Simulation summary

TiN(001)/a-ZrO₂/TiN(001) MIM structure, model's 8 Zr atoms bonded to five O and one N in the amorphous ZrO2 in a stack by PBEsol on r2SCAN geometries (remark: atoms' shifts narrowly missed their lab check; one small model of the interface; the stack has a lower, rebuilt form; the shift's zero is unsure by a few tenths of an eV) => average initial-state Zr 3d core-level shift relative to the mean line in amorphous ZrO₂ 3 to 5.5 Å from the metal -0.28 eV, lowest initial-state Zr 3d chemical shift referenced to the mean peak position in amorphous ZrO₂ between 3 and 5.5 Å from the metal -0.64 eV, maximum initial-state contribution to the Zr 3d binding-energy shift, measured from the mean line 3 to 5.5 Å into the amorphous ZrO₂ from the metal 0.02 eV
W(001)/orthorhombic Hf₀.₅Zr₀.₅O₂/W(001) stack, model's 2 Zr atoms bonded to five O and one W in the orthorhombic Hf0.5Zr0.5O2 in a stack by PBEsol on r2SCAN geometries (remark: atoms' shifts narrowly missed their lab check; one small model of the interface; the shift's zero is unsure by a few tenths of an eV) => mean initial-state Zr 3d binding-energy shift (relative to the mean line 3 to 5.5 Å from the metal in the orthorhombic Hf0.5Zr0.5O2) -0.47 eV, lowest initial-state Zr 3d binding-energy shift (relative to the mean line 3 to 5.5 Å from the metal in the orthorhombic Hf0.5Zr0.5O2) -0.70 eV, highest initial-state Zr 3d binding-energy shift (relative to the mean line 3 to 5.5 Å from the metal in the orthorhombic Hf0.5Zr0.5O2) -0.24 eV